Simulation summary

Task: estimate the r2SCAN result for CuAgSb [#139].
Answer: unscreened Drude ħω_p 5.94 eV, lowest bare plasma energy over all polarisations 5.06 eV, lowest plasmon energy 13.74 eV, −ε1/ε2 at 633 nm 0.23, solar absorptance of an opaque sample 35 % and visible transmittance T_vis at a film thickness of 10 nm 27 %

Q: What does r2SCAN give for HoRh3B [Pm-3m]?
A: The zz component of the Ho electric-field-gradient tensor in its principal axis system is 0.00 ×10²¹ V/m², the zz component of the Rh electric-field-gradient tensor in its principal axis system is -3.85 ×10²¹ V/m², the (Vxx − Vyy)/Vzz at the Rh site is 0.00 and the zz component of the B electric-field-gradient tensor in its principal axis system is 0.00 ×10²¹ V/m².

Q: What does r2SCAN+SOC give for silver ferricyanide (Ag3Fe(CN)6) [#162]?
A: The orbital moment per Ag atom for M ∥ [1 0 0.05] is 0.002 Bohr magnetons, the orbital moment per Fe atom for M ∥ [1 0 0.05] is 0.002 Bohr magnetons, the μ_orb of Ag (spins ∥ [120]) is 0.004 Bohr magnetons and the μ_orb of Fe (spins ∥ [120]) is 0.032 Bohr magnetons.

Q: What does r2SCAN give for Np(PO4)F [C2/m]?
A: The formation energy from the elements is -3.16 eV per atom.

Task: estimate the r2SCAN+U+rVV10 shifted to the HSE06 gap result for K2TlCrI6 [#148].
Answer: ordinary index no at 589 nm (E ⊥ c) 2.50 and c-axis refractive index at 589 nm 2.80

Task: estimate the r2SCAN result for TiTaC2 [#123].
Answer: mean net atomic charge of Ti from Bader analysis 1.77 e, mean net atomic charge of Ta from Bader analysis 2.07 e and mean net atomic charge of C from Bader analysis -1.92 e

Task: estimate the r2SCAN result for simple hexagonal tin.
Answer: ħω_p 10.31 eV, √⟨v_F²⟩ 15.5 ×10⁵ m/s, bulk resistivity × electron mean free path 7.33 ×10⁻¹⁶ Ω m², minimum plasma frequency 10.06 eV, maximum plasma frequency 10.44 eV and resistivity–mean free path product along the best axis 7.24 ×10⁻¹⁶ Ω m²

Task: estimate the r2SCAN result for Sc8C2N3 [#12].
Answer: mean net atomic charge of Sc from Bader analysis 1.55 e, mean net atomic charge of C from Bader analysis -2.27 e and mean net atomic charge of N from Bader analysis -1.98 e

Task: estimate the r2SCAN result for NbRhPt14 [P4/mmm].
Answer: Rh-site μ_spin magnitude (incl. SOC) 0.00 Bohr magnetons and net spin magnetisation including spin-orbit coupling 0.00 μB per formula unit

Q: What does r2SCAN+rVV10 shifted to the HSE06 gap give for TlYSiS4 [#11]?
A: The n(0) is 2.39, the high-frequency dielectric constant is 5.72, the refractive index at a wavelength of 589 nm is 2.50, the zero-frequency electronic birefringence Δn(0) is 0.063, the birefringence at a wavelength of 589 nm is 0.073 and the Vd is 17.

Q: What does r2SCAN+rVV10 give for RaEuCl4 [P4/mmm]?
A: The Eu local moment is 6.91 Bohr magnetons.

Q: What does r2SCAN give for Ca2Pt3AuAl4 [#115]?
A: The imaginary part of the interband dielectric function at 3 eV is 4.6 and the imaginary part of the interband dielectric function at 5 eV is 6.0.

Task: estimate the r2SCAN+rVV10 result for BaIn2Br6 [#146].
Answer: in-plane (ab) hole effective mass 3.6 mₑ and c-axis hole effective mass 0.73 mₑ

Task: estimate the r2SCAN+rVV10 shifted to the HSE06 gap result for C11H14BrKN4O2Pt [#12].
Answer: optical absorption edge at 1 μm⁻¹ (direct transitions only) 4.06 eV, theoretical absorption edge offset above Eg 0.18 eV, optical absorption edge at 10 μm⁻¹ (direct transitions only) 4.14 eV, direct-transition absorption coefficient α(589 nm) 0.00 per μm and η_max of an ideal 0.5 μm thick solar cell (direct transitions only) 0.0 %

Task: estimate the r2SCAN+SOC result for Mo2Te3Se [P3m1].
Answer: SOC-induced valence-band spin splitting 0.00 meV and spin splitting of the conduction band 28 meV

Q: What does r2SCAN give for ScFeNi2C [#123]?
A: The ρ × λ (worst axis) is 15.6 ×10⁻¹⁶ Ω m².

Task: estimate the r2SCAN result for Hf5Co4In [#123].
Answer: zz component of the In electric-field-gradient tensor in its principal axis system -7.80 ×10²¹ V/m², (Vxx − Vyy)/Vzz at the In site 0.00, absolute value of eQV_zz/h at the indium nucleus 146 MHz and highest ν_NQR(In) 24.3 MHz

Task: estimate the r2SCAN+rVV10 result for C9H12N4O3 [#2].
Answer: formation energy from the elements -0.33 eV per atom

Q: What does r2SCAN give for RbBa2TeO6 [#14]?
A: The ρ × λ (worst axis) is 294 ×10⁻¹⁶ Ω m² and the current spin polarization is -100 %.

Task: estimate the r2SCAN result for EuZnGe [#194].
Answer: 4s orbital population per Ge atom (occupied states) 1.4, occupied Ge 4s band center relative to the Fermi level -8.56 eV, 4p orbital population per Ge atom (occupied states) 3.5 and occupied Ge 4p band center relative to the Fermi level -2.20 eV

Task: estimate the r2SCAN result for Pd2IrTe2 [#72].
Answer: 5p orbital population per Te atom (occupied states) 4.0 and occupied Te 5p band center relative to the Fermi level -4.80 eV

Task: estimate the r2SCAN result for GaPuF6 [#166].
Answer: net magnetization 0.62 μB/atom

Q: What does r2SCAN give for Au4ZnSn [#10]?
A: The ħω_p is 6.97 eV, the √⟨v_F²⟩ is 11.1 ×10⁵ m/s, the bulk resistivity × electron mean free path is 11.9 ×10⁻¹⁶ Ω m², the minimum plasma frequency is 6.73 eV, the maximum plasma frequency is 7.20 eV and the resistivity–mean free path product along the best axis is 11.4 ×10⁻¹⁶ Ω m².

Task: estimate the r2SCAN result for ScNiSi3 [#65].
Answer: imaginary part of the interband dielectric function at 0.5 eV 35, imaginary part of the interband dielectric function at 0.75 eV 23, imaginary part of the interband dielectric function at 1 eV 18, imaginary part of the interband dielectric function at 1.25 eV 20, imaginary part of the interband dielectric function at 1.5 eV 20 and imaginary part of the interband dielectric function at 2 eV 21

Task: estimate the r2SCAN result for Ti4Bi2P [#140].
Answer: 3d orbital population per Ti atom (occupied states) 3.1, occupied Ti 3d band center relative to the Fermi level -1.52 eV, 6s orbital population per Bi atom (occupied states) 1.7, occupied Bi 6s band center relative to the Fermi level -11.31 eV, 6p orbital population per Bi atom (occupied states) 3.7 and occupied Bi 6p band center relative to the Fermi level -3.00 eV

Q: What does r2SCAN give for V2Ni6Cu [P42/mnm]?
A: The absolute value of eQV_zz/h at the copper nucleus is 15.7 MHz and the highest ν_NQR(Cu) is 7.90 MHz.

Task: estimate the r2SCAN result for AgAu7In2Bi2 [#12].
Answer: volume-normalised absorption cross-section of a small spherical particle in water over 400–700 nm 17 μm²/μm³ and volume-normalised absorption cross-section of a small spherical particle in water over 700–1350 nm 2.0 μm²/μm³

Task: estimate the r2SCAN+U shifted to the HSE06 gap result for hexagonal rubidium hexafluoromanganate(IV).
Answer: optical absorption edge at 1 μm⁻¹ (direct transitions only) 5.80 eV, theoretical absorption edge offset above Eg 0.03 eV, optical absorption edge at 10 μm⁻¹ (direct transitions only) 6.56 eV, direct-transition absorption coefficient α(589 nm) 0.00 per μm and η_max of an ideal 0.5 μm thick solar cell (direct transitions only) 0.0 %

Q: What does r2SCAN give for the 99Ru Mössbauer spectrum of Sc4Ru2RhIn [#166]?
A: The δ(Ru) relative to metallic Ru is -0.08 mm/s, the quadrupole coupling eQV_zz at the Ru site is -0.22 mm/s, the zz component of the Ru electric-field-gradient tensor in its principal axis system is -2.82 ×10²¹ V/m² and the (Vxx − Vyy)/Vzz at the Ru site is 0.00.

Task: estimate the r2SCAN result for Hf2WRu5B2 [#127].
Answer: zz component of the Hf electric-field-gradient tensor in its principal axis system 5.49 ×10²¹ V/m², (Vxx − Vyy)/Vzz at the Hf site 0.72, absolute value of eQV_zz/h at the hafnium nucleus 447 MHz, highest ν_NQR(Hf) 90.6 MHz, zz component of the W electric-field-gradient tensor in its principal axis system -2.89 ×10²¹ V/m² and (Vxx − Vyy)/Vzz at the W site 0.00

Task: estimate the r2SCAN shifted to the HSE06 gap result for barylite-2O BaBe2Si2O7.
Answer: refractive index na at 589 nm 1.70, refractive index for 589 nm light polarised parallel to the b-axis 1.68 and c-axis refractive index at 589 nm 1.69
Measurements on BaBe2Si2O7 (barylite, orthorhombic) find a refractive index of 1.7 (at 589 nm, single value).

Q: What does r2SCAN give for Ba4SnP [#123]?
A: The L* is 64, the a* (CIELAB colour) is 1, the CIELAB b* is -4 and the C* is 4.